Calculated properties

PBE gives RbCuMnN2 in P-4m2, No. 115 (fixed RbCuTaN2 cell) a mean NN distance of 2.261 Å and an average Mn-site bond length (4 nearest neighbors) of 2.034 Å.

PBEsol gives Ni in Fm-3m (-1.5% biaxial strain in the (111) plane, other dimensions held) a mean NN distance of 2.411 Å, a minimum first-shell coordination distance d_min of Ni of 2.411 Å and a largest Ni–ligand distance in the first coordination shell of 2.435 Å.

LDA predicts that Ba2ZrTiO6 in Fm-3m, No. 225 (uniaxial [001] strain of +3%, laterally clamped) has a mean NN distance of 2.165 Å, a minimum first-shell coordination distance d_min of Zr of 2.084 Å and a largest Zr–ligand distance in the first coordination shell of 2.132 Å.

LDA predicts that Pt2NiZn in C2/m, No. 12 (fixed Pt2NiCd cell) has a mean NN distance of 2.699 Å and an average Zn-site bond length (12 nearest neighbors) of 2.739 Å.

r2SCAN predicts that Ge2PbC3 in P3m1, No. 156 (uniaxial [0001] strain of -2.25%, laterally clamped) has a mean NN distance of 1.901 Å, a minimum first-shell coordination distance d_min of Ge of 2.050 Å and a largest Ge–ligand distance in the first coordination shell of 2.075 Å.

r2SCAN predicts that a two-dimensional crystal of SnTe2 has a mean NN distance of 2.954 Å, an out-of-plane distance between the outermost atoms of 3.501 Å, an a-axis lattice constant of 4.121 Å and an average Te-site bond length (3 nearest neighbors) of 2.954 Å.

PBEsol predicts that Cu3Al4 in C2/m, No. 12 (fixed Ni3Al4 cell) has a mean NN distance of 2.480 Å and an average Cu-site bond length (12 nearest neighbors) of 2.602 Å.

PBE+D3(BJ) gives Mo3WS8 in Imm2 (+1.5% biaxial strain in the (010) plane, other dimensions held) a mean NN distance of 2.411 Å, a minimum first-shell coordination distance d_min of Mo of 2.410 Å and a largest Mo–ligand distance in the first coordination shell of 2.418 Å.

PBEsol predicts that Ba2Hf2P3Cl3 in P-6m2, No. 187 (-4.5% (0001) biaxial strain, out-of-plane dimension fixed) has a mean NN distance of 2.690 Å, a minimum first-shell coordination distance d_min of Hf of 2.547 Å and a largest Hf–ligand distance in the first coordination shell of 2.734 Å.

LDA predicts that Co2B in I4/mcm, No. 140 (fixed Mo2B cell) has a mean NN distance of 2.312 Å and an average Co-site bond length (15 nearest neighbors) of 2.730 Å.

r2SCAN gives In4Ga2P3As3 in Cm, No. 8 (applied [001]–[010] shear of +3.6%) a mean NN distance of 2.477 Å, a minimum first-shell coordination distance d_min of Ga of 2.376 Å and a largest Ga–ligand distance in the first coordination shell of 2.485 Å.

PBEsol predicts that InGa6AlN8 in Pm, No. 6 (+1% (010) biaxial strain, out-of-plane dimension fixed) has a mean NN distance of 1.953 Å, a minimum first-shell coordination distance d_min of In of 2.105 Å and a largest In–ligand distance in the first coordination shell of 2.150 Å.

PBE gives TaNbO5 in P21/m, No. 11 (applied [010]–[100] shear of +1.12%) a mean NN distance of 1.883 Å, a minimum first-shell coordination distance d_min of Ta of 1.844 Å and a largest Ta–ligand distance in the first coordination shell of 2.219 Å.

LDA gives Ge3Si3N8 in Imm2, No. 44 (+3% (001) biaxial strain, out-of-plane dimension fixed) a mean NN distance of 1.875 Å, a minimum first-shell coordination distance d_min of Ge of 1.879 Å and a largest Ge–ligand distance in the first coordination shell of 2.015 Å.

PBEsol predicts that Hg4SSeTe2 in Pm, No. 6 (fixed Cd4SSeTe2 cell) has a mean NN distance of 2.629 Å and an average Hg-site bond length (4 nearest neighbors) of 2.702 Å.

PBEsol predicts that LiFeP in P4/nmm, No. 129 (uniaxial [110] strain of +4.5%, laterally clamped) has a mean NN distance of 2.363 Å, a minimum first-shell coordination distance d_min of Fe of 2.212 Å and a largest Fe–ligand distance in the first coordination shell of 2.212 Å.

PBE+D3(BJ) gives MgTe in Fm-3m, No. 225 (uniaxial [111] strain of +2%, laterally clamped) a mean NN distance of 2.956 Å, a minimum first-shell coordination distance d_min of Te of 2.956 Å and a largest Te–ligand distance in the first coordination shell of 2.956 Å.

r2SCAN gives WMoO6 in Imma, No. 74 (+1% (100) biaxial strain, out-of-plane dimension fixed) a mean NN distance of 1.815 Å, a minimum first-shell coordination distance d_min of Mo of 1.717 Å and a largest Mo–ligand distance in the first coordination shell of 1.915 Å.

r2SCAN gives TaZrTi2N4 in C2/m, No. 12 (fixed HfZrTi2N4 cell) a mean NN distance of 2.145 Å and an average Ta-site bond length (6 nearest neighbors) of 2.214 Å.

PBE predicts that B2 CoSi (+3.6% (111) biaxial strain, out-of-plane dimension fixed) has a mean NN distance of 2.411 Å, a minimum first-shell coordination distance d_min of Si of 2.411 Å and a largest Si–ligand distance in the first coordination shell of 2.489 Å.

PBEsol gives a sheet of MnBi2S4 (+0.5% biaxial strain in its plane) a mean NN distance of 2.654 Å, an out-of-plane distance between the outermost atoms of 9.466 Å, a minimum first-shell coordination distance d_min of S of 2.601 Å and a largest S–ligand distance in the first coordination shell of 2.694 Å.

PBEsol predicts that CdZnGeO4 in Imma, No. 74 (fixed CdZnSiO4 cell) has a mean NN distance of 1.938 Å and an average Ge-site bond length (6 nearest neighbors) of 1.929 Å.

PBEsol predicts that NbC in P-6m2, No. 187 (fixed WC cell) has a mean NN distance of 2.191 Å and an average Nb-site bond length (6 nearest neighbors) of 2.191 Å.

PBE predicts that a two-dimensional crystal of MnBr2 has a mean NN distance of 2.704 Å, an out-of-plane distance between the outermost atoms of 3.020 Å, an a-axis lattice constant of 3.886 Å and an average Br-site bond length (3 nearest neighbors) of 2.704 Å.